| compound | space group | theory | lowest optical phonon at the zone centre (negative if imaginary) [cm⁻¹] |
|---|---|---|---|
| rhombohedral ordered Cd0.5Zn0.5Se | R3m, rhombohedral | vdW-DF-cx | 43.52 |